Computed values

Sc5SbSe5(100) surface (No. 12), 11.5 Å film | TM (remark: doubtful: it includes the strain energy of another functional's geometry) | surface energy σ: 1.4 J/m^2
ZrNb2C2(100) surface (No. 71), 9.7 Å film | DFT (r2SCAN) | work function φ: 3.4 eV